Calculations on SrZn₂O₃ (Immm) with HSE yield a complexity factor of the holes in HSE06 of 5.1, a hole mass in HSE06, in the lightest direction of 0.45 mₑ, a hole mass in HSE06, in the heaviest direction of 5.51 mₑ, a least vertical distance from the holes' band to the next, near its edge, in HSE06 of 0.63 eV, an assured complexity factor of the holes in HSE06 of 5.1 and an assured density-of-states mass of the holes in HSE06 of 3.27 mₑ.
Calculations on tetragonal ZrOS (P4/nmm) with HSE yield a complexity factor of the holes in HSE06 of 1.0, a hole mass in HSE06, in the lightest direction of 0.48 mₑ, a hole mass in HSE06, in the heaviest direction of 1.17 mₑ, a least vertical distance from the holes' band to the next, near its edge, in HSE06 of 0.11 eV, an assured complexity factor of the holes in HSE06 of 1.0 and an assured density-of-states mass of the holes in HSE06 of 0.61 mₑ.
Calculations on AgGa₂AsSe₂ (I4̄m2) with HSE yield a complexity factor of the holes in HSE06 of 1.0, a hole mass in HSE06, in the lightest direction of 0.33 mₑ, a hole mass in HSE06, in the heaviest direction of 0.74 mₑ, a least vertical distance from the holes' band to the next, near its edge, in HSE06 of 0.13 eV, an assured complexity factor of the holes in HSE06 of 1.0 and an assured density-of-states mass of the holes in HSE06 of 0.41 mₑ.
Calculations on Na₆Ge₂S₇ (C2/c) with HSE yield a complexity factor of the holes in HSE06 of 1.7, a hole mass in HSE06, in the lightest direction of 3.27 mₑ, a hole mass in HSE06, in the heaviest direction of 13.64 mₑ, a least vertical distance from the holes' band to the next, near its edge, in HSE06 of 0.00 eV, an assured complexity factor of the holes in HSE06 of 1.3 and an assured density-of-states mass of the holes in HSE06 of 4.51 mₑ.
With HSE, we obtain for Rb₃BP₂ (C2/c) a complexity factor of the holes in HSE06 of 1.4, a hole mass in HSE06, in the lightest direction of 2.11 mₑ, a hole mass in HSE06, in the heaviest direction of 3.73 mₑ, a least vertical distance from the holes' band to the next, near its edge, in HSE06 of 0.03 eV, an assured complexity factor of the holes in HSE06 of 1.2 and an assured density-of-states mass of the holes in HSE06 of 2.86 mₑ.
With HSE, we obtain for Ba₂Tm₂Zn₈O₁₃ (Cm) (remark: without spin-orbit coupling) a complexity factor of the holes in HSE06 of 1.2, a hole mass in HSE06, in the lightest direction of 1.08 mₑ, a hole mass in HSE06, in the heaviest direction of 21.44 mₑ, a least vertical distance from the holes' band to the next, near its edge, in HSE06 of 0.08 eV, an assured complexity factor of the holes in HSE06 of 1.2 and an assured density-of-states mass of the holes in HSE06 of 2.30 mₑ.
With HSE, we obtain for chalcopyrite AgGaTe₂ a complexity factor of the holes in HSE06 of 0.9, a hole mass in HSE06, in the lightest direction of 0.24 mₑ, a hole mass in HSE06, in the heaviest direction of 0.51 mₑ, a least vertical distance from the holes' band to the next, near its edge, in HSE06 of 0.10 eV, an assured complexity factor of the holes in HSE06 of 0.9 and an assured density-of-states mass of the holes in HSE06 of 0.36 mₑ.
With HSE, we obtain for Ca2AuTaO6 (P21/m) a complexity factor of the holes in HSE06 of 1.0, a hole mass in HSE06, in the lightest direction of 1.90 mₑ, a hole mass in HSE06, in the heaviest direction of 5.92 mₑ, a least vertical distance from the holes' band to the next, near its edge, in HSE06 of 0.00 eV, an assured complexity factor of the holes in HSE06 of 0.8 and an assured density-of-states mass of the holes in HSE06 of 1.94 mₑ.